DFT results

Calculations on MnAsS₄ (C2/m) with DFT (LDA) yield a density of states within about 0.4 eV of the Fermi level of 0.314 states/eV per atom, a spin polarisation near the Fermi level of -47.76 % and a largest spin moment on one atom of 2.342 μB.
Calculations on a neutral N interstitial in Ag4Al7 (P1) (33-atom cell) with DFT (LDA) yield a density of states within about 0.4 eV of the Fermi level of 0.307 states/eV per atom.
With optPBE-vdW, we obtain for Ti₁₅Te₁₁Br (Cm) a density of states within about 0.4 eV of the Fermi level of 0.885 states/eV per atom.
With DFT-HSE06, we obtain for Fe substituting for Cu in Mg3Y3Cu2Zn (P31m) (1 in 6) a density of states within about 0.4 eV of the Fermi level of 0.599 states/eV per atom.
Calculations on TaNi (P4/mmm) with vdW-DF3-opt1 yield a density of states within about 0.4 eV of the Fermi level of 0.914 states/eV per atom.
With MS-PBEl, we obtain for Ti8Mo4Ni3Rh (Pm-3m) a density of states within about 0.4 eV of the Fermi level of 0.562 states/eV per atom.
Calculations on I substituting for Cl in Cs2TaClBr5 (I4mm) (1 in 4) with DFT-r2SCAN yield a density of states within about 0.4 eV of the Fermi level of 0.795 states/eV per atom.
With WC, we obtain for NbIr₂Rh (P4/mmm) a density of states within about 0.4 eV of the Fermi level of 0.477 states/eV per atom.
With DFT-r2SCAN, we obtain for W substituting for Au in Au (Fm-3m) (1 in 27) a density of states within about 0.4 eV of the Fermi level of 0.462 states/eV per atom.
With DFT-r2SCAN, we obtain for neutral Snᵢ in BaPdSn (P2₁3) (simulation box of 24 atoms) a density of states within about 0.4 eV of the Fermi level of 0.424 states/eV per atom.
Calculations on Zn_Si (site 5 of 5) in CoPtNi₂Si₅ (P3m1) (site fraction 1/20) with DFT-PBEsol yield a density of states within about 0.4 eV of the Fermi level of 0.393 states/eV per atom.
With DFT-PBEsol, we obtain for neutral Y_Hf in YHfSb (P4/nmm) (simulation box of 24 atoms) a density of states within about 0.4 eV of the Fermi level of 0.774 states/eV per atom.
With DFT-r2SCAN, we obtain for neutral Bi_Pt (site 4 of 4) in Pt₉Sn₂Bi (P4/mmm) (simulation box of 24 atoms) a density of states within about 0.4 eV of the Fermi level of 0.510 states/eV per atom.
With r2SCAN+rVV10, we obtain for CrPt₉Ga₂ (P4/mmm) a density of states within about 0.4 eV of the Fermi level of 0.770 states/eV per atom, a spin polarisation near the Fermi level of 30.81 % and a largest spin moment on one atom of 3.140 μB.
Calculations on Al_Ge in hexagonal MnCoGe (site fraction 1/12) with HSE12s (remark: doubtful: the cells may be in different spin or electronic states, so their differences needn't come from the stated change) yield a density of states within about 0.4 eV of the Fermi level of 0.278 states/eV per atom, a spin polarisation near the Fermi level of -8.91 %, a net spin moment of the cell of 61.61 μB and a largest spin moment on one atom of 4.092 μB.
With DFT-r2SCAN, we obtain for neutral V_Ni (site 1 of 4) in La₃Ni₈Sn (Cm) (simulation box of 36 atoms) a density of states within about 0.4 eV of the Fermi level of 0.684 states/eV per atom.
Calculations on neutral V_O (next to 2 Ru) in Ba₄TaRu₃O₁₂ (R3̄m) (simulation box of 40 atoms) with DFT-r2SCAN yield a density of states within about 0.4 eV of the Fermi level of 0.276 states/eV per atom, a spin polarisation near the Fermi level of -67.56 %, a net spin moment of the cell of 6 μB and a largest spin moment on one atom of 1.117 μB.
With MS0, we obtain for Ca_Sr in SrAg₄Zn (P3m1) (site fraction 1/9) a density of states within about 0.4 eV of the Fermi level of 0.388 states/eV per atom.
With vdW-DF3-opt2, we obtain for IrAgBi₂O₈ (P2/m) a density of states within about 0.4 eV of the Fermi level of 0.459 states/eV per atom.
With MS-PBEl, we obtain for Br_Te in ScPd₅Te (P4/mmm) (site fraction 1/4) a density of states within about 0.4 eV of the Fermi level of 0.395 states/eV per atom.
Calculations on neutral Pd_Ge in HfPdGe (P6₃mc) (simulation box of 36 atoms) with DFT-PBEsol yield a density of states within about 0.4 eV of the Fermi level of 0.378 states/eV per atom.
With r2SCAN+rVV10, we obtain for neutral V_Pd in MnPd₂Au (P4/mmm) (simulation box of 32 atoms) a density of states within about 0.4 eV of the Fermi level of 0.381 states/eV per atom, a spin polarisation near the Fermi level of -7.10 %, a net spin moment of the cell of 36.44 μB and a largest spin moment on one atom of 4.339 μB.
Calculations on Fe₅Co₃ (P4/mmm) with DFT-PBEsol yield a density of states within about 0.4 eV of the Fermi level of 0.692 states/eV per atom, a spin polarisation near the Fermi level of -35.62 % and a largest spin moment on one atom of 2.707 μB.
With MS0, we obtain for neutral V_Zn in ordered Mg₀.₅Zn₀.₅Pd (I4/mmm) (simulation box of 32 atoms) a density of states within about 0.4 eV of the Fermi level of 0.241 states/eV per atom.
With r2SCAN+SOC, we obtain for Se_B in Ta₃B₂ (P4/mbm) (site fraction 1/12) a density of states within about 0.4 eV of the Fermi level of 0.235 states/eV per atom.
With DFT-HSE06, we obtain for Si_Ge (next to 1 Ge and 4 Rh) in Y₂IrRh₃Ge₄ (C222) (site fraction 1/12) a density of states within about 0.4 eV of the Fermi level of 0.309 states/eV per atom.
With DFT-PBEsol, we obtain for Ga_Ge in ordered Sn₀.₁₂₅Ge₀.₁₂₅Si₀.₇₅ (P3m1) (site fraction 1/4) a density of states within about 0.4 eV of the Fermi level of 0.104 states/eV per atom.
Calculations on a vanadium atom occupying a Nb lattice site in Cr3Si-type Nb₃Si (site fraction 1/24) with HISS (remark: doubtful: the cells may differ in a second way, such as a distortion that only some of them made, so their differences needn't come from the stated change) yield a density of states within about 0.4 eV of the Fermi level of 0.767 states/eV per atom.
Calculations on Sc₂C (P3̄m1) with optB86b-vdW yield a density of states within about 0.4 eV of the Fermi level of 0.846 states/eV per atom.
With r2SCAN+rVV10, we obtain for Ta_Ni in Ni₂B (I4/mcm) (site fraction 1/16) a density of states within about 0.4 eV of the Fermi level of 0.497 states/eV per atom.
With DFT-HSE06, we obtain for In_Si in gupeiite (Fe₃Si) (doped with 25% indium) a density of states within about 0.4 eV of the Fermi level of 0.407 states/eV per atom, a spin polarisation near the Fermi level of -48.40 %, a net spin moment of the cell of 34.33 μB and a largest spin moment on one atom of 3.042 μB.
Calculations on Bi_Sn in SnTe₂ (P6₃mc) (site fraction 1/8) with vdW-DF3-opt1 yield a density of states within about 0.4 eV of the Fermi level of 0.604 states/eV per atom.